{"formula": "amorphous InGaZnO4 cooled from the melt at 3 K/ps", "case": "Ga atom (neighbours O at 1.80, 1.81, 1.85, 2.14 and 2.23 Å; nearest metal Ga at 3.05 Å; 2.61 Å from the defect) at interstitial H (charge +1; as a hydroxyl; nearest metals Ga at 2.3 Å, Ga at 2.6 Å, In at 2.8 Å, In at 3.1 Å and In at 3.1 Å)", "xc": "LAK on r2SCAN geometries", "remark": "such values missed their lab check; a learned potential made the glass", "⁷¹Ga QCC (C_Q) [MHz]": 33.8, "quadrupolar asymmetry": 0.47}
{"formula": "am-SiO2 with a surface OH concentration of 4.1 per nm²", "case": "Si atom (in a molecule with no bond to the surface; bonded to 2 N and 2 C) of intact adsorbed SiMe2(NMe2)2, areal coverage of 0.69 per square nanometer", "xc": "r2SCAN ΔSCF on r2SCAN+rVV10 geometries", "remark": "not checked against measurements; one small patch, and a learned potential made the glass; the surface is metastable, as it has a lower form", "silicon 2p3/2 binding energy minus that of silicon bonded to 2 nitrogen and 2 carbon atoms in gaseous SiMe2(NMe2)2 [eV]": 0.93, "initial-state part of the Si 2p3/2 shift (relative to Si bonded to 2 N and 2 C in gaseous SiMe2(NMe2)2) [eV]": 1.52, "final-state (screening) part of the Si 2p3/2 shift (relative to Si bonded to 2 N and 2 C in gaseous SiMe2(NMe2)2) [eV]": -0.59}